Simulation summary

| crystal | case | functional | remark | result |
|---|---|---|---|---|
| amorphous Si3N4 with 4.3 NH2 and 4.3 NH per 100 Å² of surface | reaction N-H* + WOCl4 → N-WCl4(OH)*, 10 Pa gas pressure, 1.16 nm² cell | transition-state theory on optB88-vdW//r2SCAN+rVV10 | r2SCAN+rVV10 missed its lab check on sticking probabilities; includes a surface proton's move; its edge-sharing tetrahedra may be unusually reactive; one patch of a glass that a learned potential made; other bonds change too; the product can fall back, so it assumes a further step that takes 1 s; the slab has a lower form | log10 of the site-normalized net reaction rate in s⁻¹ at 150 °C, with competing channels neglected -4.8; log10 of the site-normalized net reaction rate in s⁻¹ at 250 °C, with competing channels neglected -3.8; log10 of the site-normalized net reaction rate in s⁻¹ at 350 °C, with competing channels neglected -3.2; log10 of the site-normalized net reaction rate in s⁻¹ at 450 °C, with competing channels neglected -4.1 |
| non-crystalline HfO2 with 6.7 surface OH groups per square nanometer | reaction [C4H4N]* + HfCl4 → Cl* + [C4H4N]HfCl3 at a full inhibitor layer of pyrrole (bound by pyrrole + OH* → C4H4N* + H2O; 3.3 per nm²), less one molecule per cell,, 10 Pa gas pressure, 1.19 nm² cell | transition-state theory on ωB97M-V//r2SCAN+rVV10 | not checked against measurements; from a constrained structure, not a true saddle; in the adsorbed product the ligand only bridges to the surface; one patch of a glass that a learned potential made; the products lie above the transition state; the separated products may be too high; with estimated vibrations | log10 of the site-normalized net reaction rate in s⁻¹ at 150 °C, with competing channels neglected -7.9; log10 of the site-normalized net reaction rate in s⁻¹ at 250 °C, with competing channels neglected -2.8; log10 of the site-normalized net reaction rate in s⁻¹ at 350 °C, with competing channels neglected 0.6 |
| dried a-SiO2 substrate with strained Si exposed at the surface and free OH at 1.4 groups/nm² | reaction O-H* + SnCl4 → O-SnCl3* + HCl, 10 Pa gas pressure, 1.45 nm² cell | transition-state theory on ωB97M-V//r2SCAN+rVV10 | r2SCAN+rVV10 missed its lab check on sticking probabilities; one patch of a glass that a learned potential made; the slab has a lower form; with estimated vibrations | log10 of the site-normalized net reaction rate in s⁻¹ at 150 °C, with competing channels neglected -4.0; log10 of the site-normalized net reaction rate in s⁻¹ at 250 °C, with competing channels neglected -3.2; log10 of the site-normalized net reaction rate in s⁻¹ at 350 °C, with competing channels neglected -2.7; log10 of the site-normalized net reaction rate in s⁻¹ at 450 °C, with competing channels neglected -2.2 |
| bare Ru(0001) | reaction Ti(NMe2)4 → Ti(NMe2)3* + NMe2* (Ti(NMe2)4 = tetrakis(dimethylamido)titanium) at a full inhibitor layer of acetic acid (bound by AcOH → C2H3O2* + ½ H2; 7.6 per nm²), less one molecule per cell,, 1.57 nm² cell, gas at 10 Pa | transition-state theory on r2SCAN+rVV10 | not checked against measurements; a surface atom is drawn up, over an unknown barrier; from a constrained structure, not a true saddle; the final products' energy is unknown; with estimated vibrations | log10 of the site-normalized net reaction rate in s⁻¹ at 150 °C, with competing channels neglected -73.1; log10 of the site-normalized net reaction rate in s⁻¹ at 250 °C, with competing channels neglected -60.4; log10 of the site-normalized net reaction rate in s⁻¹ at 350 °C, with competing channels neglected -51.8 |
| clean Ge(100)-p(2×2) with buckled dimers | reaction PCl3 → PCl2* + Cl*, 10 Pa gas pressure, 1.28 nm² cell | transition-state theory on r2SCAN+rVV10 | this method missed its lab check on sticking probabilities; a by-product's leaving isn't counted; a lower path may exist; the product can fall back, so it assumes a further step that takes 1 s | log10 of the site-normalized net reaction rate in s⁻¹ at 150 °C, with competing channels neglected 4.3; log10 of the site-normalized net reaction rate in s⁻¹ at 250 °C, with competing channels neglected 4.2; log10 of the site-normalized net reaction rate in s⁻¹ at 350 °C, with competing channels neglected 4.0; log10 of the site-normalized net reaction rate in s⁻¹ at 450 °C, with competing channels neglected 2.9 |
| non-crystalline Al2O3 with 7.2 surface OH groups per square nanometer | reaction SiH3(nBu) → SiH2(nBu)* + H* (SiH3(nBu) = butylsilane), 10 Pa gas pressure, 1.11 nm² cell | transition-state theory on rev-vdW-DF2//r2SCAN+rVV10 | this method missed its lab check on sticking probabilities; includes a surface proton's move; one patch of a glass that a learned potential made; the product can fall back, so it assumes a further step that takes 1 s; the product is barely a minimum; the slab has a lower form; with estimated vibrations | log10 of the site-normalized net reaction rate in s⁻¹ at 150 °C, with competing channels neglected -18.8; log10 of the site-normalized net reaction rate in s⁻¹ at 250 °C, with competing channels neglected -18.2; log10 of the site-normalized net reaction rate in s⁻¹ at 350 °C, with competing channels neglected -17.8; log10 of the site-normalized net reaction rate in s⁻¹ at 450 °C, with competing channels neglected -17.5 |
| bare (111) face of copper | reaction HfCpCl3 → Hf(C5H5)Cl2* + Cl* (HfCpCl3 = trichloro(cyclopentadienyl)hafnium) at a full inhibitor layer of acetylacetone (enol) (bound by Hacac → C5H7O2* + ½ H2; 2.7 per nm²), 10 Pa gas pressure, 1.48 nm² cell | transition-state theory on r2SCAN+rVV10 | not checked against measurements; a higher saddle may lie on the way; the inhibitors move aside, over an unknown barrier; the product can fall back, so it assumes a further step that takes 1 s; with estimated vibrations | log10 of the site-normalized net reaction rate in s⁻¹ at 150 °C, with competing channels neglected -8.5; log10 of the site-normalized net reaction rate in s⁻¹ at 250 °C, with competing channels neglected -9.5; log10 of the site-normalized net reaction rate in s⁻¹ at 350 °C, with competing channels neglected -10.2 |
| bare (110) face of tungsten | reaction C2F3O* → CF3* + CO* at a full inhibitor layer of CF3COOH (bound by CF3COOH → C2OF3* + O* + ½ H2; 3.4 per nm²), A = 1.48 nm² per cell | transition-state theory on optB88-vdW//r2SCAN+rVV10 | r2SCAN+rVV10 missed its lab check on layers' densities and losses; faster ways of decomposing weren't searched; the product can fall back, so it assumes a further step that takes 1 s; the products may lie far above their lowest places | log10 of the site-normalized net reaction rate in s⁻¹ at 150 °C, with competing channels neglected -13.1; log10 of the site-normalized net reaction rate in s⁻¹ at 250 °C, with competing channels neglected -10.6; log10 of the site-normalized net reaction rate in s⁻¹ at 350 °C, with competing channels neglected -8.9; log10 of the site-normalized net reaction rate in s⁻¹ at 450 °C, with competing channels neglected -7.7 |
| H-passivated Si(100)-2×1 with each dimer atom bonded to one H | reaction TiBr4 → TiBr3* + Br* (opening one of the surface's Si-Si bonds), 10 Pa gas pressure, 1.18 nm² cell | transition-state theory on optB88-vdW//r2SCAN+rVV10 | r2SCAN+rVV10 missed its lab check on sticking probabilities; the product can fall back, so it assumes a further step that takes 1 s; with estimated vibrations | log10 of the site-normalized net reaction rate in s⁻¹ at 150 °C, with competing channels neglected -17.8; log10 of the site-normalized net reaction rate in s⁻¹ at 250 °C, with competing channels neglected -17.0; log10 of the site-normalized net reaction rate in s⁻¹ at 350 °C, with competing channels neglected -16.5; log10 of the site-normalized net reaction rate in s⁻¹ at 450 °C, with competing channels neglected -16.1 |
| TiN(111) + 1 ML O (next-layer N sites) + 1/3 ML H (on O) | reaction O-H* + Ta(NMe2)5 → O-Ta(NMe2)4* + HNMe2 (Ta(NMe2)5 = pentakis(dimethylamido)tantalum), 10 Pa gas pressure, 0.93 nm² cell | transition-state theory on r2SCAN+rVV10 | this method missed its lab check on sticking probabilities; crowded by its periodic images; from a constrained structure, not a true saddle; with estimated vibrations | log10 of the site-normalized net reaction rate in s⁻¹ at 150 °C, with competing channels neglected -11.0; log10 of the site-normalized net reaction rate in s⁻¹ at 250 °C, with competing channels neglected -10.0; log10 of the site-normalized net reaction rate in s⁻¹ at 350 °C, with competing channels neglected -9.3; log10 of the site-normalized net reaction rate in s⁻¹ at 450 °C, with competing channels neglected -8.8 |